Calculated properties

Calculations on ZrSnO4 (Cmmm) with HSE06 hybrid DFT yield a calculated smallest direct gap of 3.89 eV and a calculated SOC-corrected band gap of 3.90 eV.
With HSE06 hybrid DFT, we obtain for Ce1 O9 V3 (P21/m) a calculated smallest direct gap of 1.85 eV.
With r2SCAN+rVV10, we obtain for Al1 Ga1 Ni2 S5 (P4/nmm) a calculated smallest direct gap of 0.67 eV.
Calculations on Mg1 O4 Si1 V1 (Imma) with HSE06 hybrid DFT yield a calculated smallest direct gap of 4.08 eV, a calculated density of 4.11 g/cm^3 and an energy above the lowest-energy combination of other phases of 33 meV atom⁻¹.
Calculations on Bi1 Ni1 O6 Y2 (P1) with r2SCAN+U+rVV10 yield a calculated smallest direct gap of 1.62 eV.
Calculations on alpha-iron(III) oxide (R-3c) with HSE06 hybrid DFT yield a calculated smallest direct gap of 3.44 eV and a calculated density of 5.28 g/cm^3. Measurements on Fe2O3 (R-3c) find a smallest direct gap of 2.58 eV (corundum, photoelectrochemical spectral response) and a density of 5.3 g/cm³ (haematite, specific gravity).
With r2SCANh, we obtain for Cu1 Li2 O4 V1 (Pna21) a calculated smallest direct gap of 2.35 eV, a calculated density of 3.70 g/cm^3 and an energy above the lowest-energy combination of other phases of 23 meV atom⁻¹.
Calculations on Co1 Hf1 O6 Sn1 (P321) with r2SCAN+U+rVV10 yield a calculated smallest direct gap of 1.45 eV.